DFT results

SCAN+rVV10 gives a neutral Ti vacancy (site 2 of 2) in WTi2IrO8 (Cmm2) (24-atom cell) a DOS within ~0.4 eV of E_F of 0.345 states/eV per atom.

DFT (r2SCAN) predicts that vanadium replacing zirconium (14-fold site) in orthorhombic ZrCoSi2 (No. 71) (1 in 8) has a DOS within ~0.4 eV of E_F of 0.367 states/eV per atom, a spin polarization around the Fermi energy of 7.17 %, a total spin magnetic moment of the cell of 1.95 μB and a highest spin magnetic moment among all atomic sites of 2.169 μB.

DFT-LDA gives Cd substituting for In in Yb2Pd2In (P4/mbm) (1 in 6) (remark: doubtful: the average over energy may be far from the value at the Fermi level itself, and can even change the other way) a DOS within ~0.4 eV of E_F of 4.895 states/eV per atom.

hybrid DFT (HSE06) predicts that Sc_{Zr} (3-fold site) in Zr3AlC2 MAX phase (No. 194) (4.17% Sc) has a DOS within ~0.4 eV of E_F of 0.227 states/eV per atom.

DFT (r2SCAN) gives N_{C} (next to 3 Hf and 1 Ta) in trigonal HfTaSi2C4 (No. 156) (6.25% N) a DOS within ~0.4 eV of E_F of 0.226 states/eV per atom.

r²SCAN+rVV10 gives Pt_{Ni} (site 1 of 4) in monoclinic Ti4Ni4Ge3Si5 (No. 6) (1 in 8) a DOS within ~0.4 eV of E_F of 0.596 states/eV per atom.

DFT (r2SCAN) predicts that Hf2ZrC2N (P3m1) has a DOS within ~0.4 eV of E_F of 0.162 states/eV per atom.

DFT (r2SCAN) predicts that Sb_{Al} (site 1 of 2) in D022 TiAl3 (No. 139) (1 in 27) has a DOS within ~0.4 eV of E_F of 0.368 states/eV per atom.

DFT (r2SCAN) predicts that a neutral Si-on-Zn antisite in CaAgZnSi2 (I-4m2) (25-atom cell) has a DOS within ~0.4 eV of E_F of 0.197 states/eV per atom.

DFT (r2SCAN) predicts that orthorhombic Ti4SiC2 (No. 63) has a DOS within ~0.4 eV of E_F of 0.458 states/eV per atom.

WC gives Ga_{Si} (next to 1 Hf, 5 Si, 1 Ta and 3 V) in monoclinic HfTaVSi6 (No. 3) (1 in 24) a DOS within ~0.4 eV of E_F of 0.298 states/eV per atom.

DFT (r2SCAN) gives a neutral Mo vacancy (next to 6 Se) in TaMo3Se7Te (Cm) (24-atom cell) a DOS within ~0.4 eV of E_F of 0.296 states/eV per atom.

DFT (PBEsol) predicts that Al_{Ta}× (site 1 of 3) in hexagonal Ta6CrAlC4 (No. 187) (48-atom cell) has a DOS within ~0.4 eV of E_F of 0.394 states/eV per atom.

r²SCAN+SOC predicts that Bi_{V} in trigonal CV2 (No. 164) (8.33% Bi) has a DOS within ~0.4 eV of E_F of 0.517 states/eV per atom.

HSEsol predicts that Cr_{Mo} in A15 Mo3Sn (No. 223) (1 in 24) has a DOS within ~0.4 eV of E_F of 0.468 states/eV per atom.

MS-B86bl predicts that triclinic Sc5CNCl7 (No. 2) (far pair) has a DOS within ~0.4 eV of E_F of 0.287 states/eV per atom.

DFT (PBEsol) gives Zr_{Ti} in tetragonal TiIrCo2 (No. 123) (1 in 8) a DOS within ~0.4 eV of E_F of 1.157 states/eV per atom.

rMS-RPBEl predicts that W substituting for V (site 1 of 3) in TiTa2V3C3 (P3m1) (1 in 12) has a DOS within ~0.4 eV of E_F of 0.564 states/eV per atom.

hybrid DFT (HSE06) gives orthorhombic SrCa3Sc2Ag8Ge6 (No. 42) a DOS within ~0.4 eV of E_F of 0.350 states/eV per atom.

DFT (r2SCAN) gives Ge_{O} in rhombohedral Fe2O3 (No. 167) (1 in 24) a DOS within ~0.4 eV of E_F of 0.505 states/eV per atom, a spin polarization around the Fermi energy of -13.00 %, a total spin magnetic moment of the cell of 61.1 μB and a highest spin magnetic moment among all atomic sites of 3.866 μB.

DFT (PBEsol) predicts that As substituting for Sn (site 2 of 4) in Sn4Ge3Si3 (Imm2) (12.5% As) (remark: doubtful: the average over energy may be far from the value at the Fermi level itself, and can even change the other way) has a DOS within ~0.4 eV of E_F of 0.238 states/eV per atom.

OFR2 predicts that monoclinic NbMoWPt2Si6 (No. 8) has a DOS within ~0.4 eV of E_F of 0.464 states/eV per atom.

SOGGA11 predicts that Sc_{Ti} in cubic Ti4As3 (No. 220) (1 in 16) has a DOS within ~0.4 eV of E_F of 0.860 states/eV per atom.

hybrid DFT (HSE06) predicts that B substituting for C (next to 6 Zr) in ZrTaCSn (P-3m1) (1 in 8) has a DOS within ~0.4 eV of E_F of 0.308 states/eV per atom.